Computed values

Formula & Symmetry & System & Method & Remark & ΔE$_{sub}$ [eV] \\
\hline
Ca2 K1 Rb1 Sb2 & P4mm & substitutional barium on the rubidium site, on 1 of 4 sublattice sites & LDA & - & -0.01 \\
Al12 W1 & Im$\bar{3}$ & substitutional strontium on the tungsten site, on 1 of 4 sublattice sites & HSE06 & - & 4.78 \\
Al1 Co1 Ir1 Ta1 & R3m & substitutional cadmium on the aluminum site, on 1 of 8 sublattice sites & HSE06 & doubtful: it includes the strain energy of another functional's geometry & 2.80 \\
NbSe$_2$ (niobium diselenide) & P6$_3$/mmc & substitutional phosphorus on the selenium site (site 2 of 2), on 1 of 32 sublattice sites & HSE06+D3(BJ) & doubtful: the cells may differ in a second way, such as a distortion that only some of them made, so their differences needn't come from the stated change & 1.28 \\
FeSi-type ruthenium monosilicide & P2$_1$3 & substitutional nickel on the silicon site, on 1 of 16 sublattice sites & HSE06 & doubtful: it includes the strain energy of another functional's geometry & 2.65 \\
B4 Ta3 & Immm & substitutional sulfur on the boron site (3-fold site), on 1 of 20 sublattice sites & r²SCAN & - & 5.54 \\
V3Sn & P4/mmm & Pb substituting for Sn, 1 in 8 & r²SCAN & - & 1.12 \\
Ge2 Pt3 Si2 & P$\bar{1}$ & substitutional antimony on the germanium site, on 1 of 10 sublattice sites & r²SCAN+SOC & doubtful: it includes the strain energy of another functional's geometry & 0.43 \\
Y2Pt2Sn & P4/mbm & Ag substituting for Pt, 1 in 12 & optB88-vdW & doubtful: it includes the strain energy of another functional's geometry & 1.54 \\
cubic antiperovskite Ca$_3$SnO & - & substitutional selenium on the oxygen site, on 1 of 7 sublattice sites & SevenNet-l3i5 (machine-learned potential) & - & 3.36 \\
delafossite ScCuO$_2$ & R$\bar{3}$m & substitutional silicon on the oxygen site, on 1 of 14 sublattice sites & r²SCAN & - & 7.65 \\
Bi4 Ge1 S1 Te6 & P$\bar{3}$m1 & substitutional chlorine on the tellurium site (site 3 of 3), on 1 of 18 sublattice sites & r²SCAN+rVV10 & - & -0.36 \\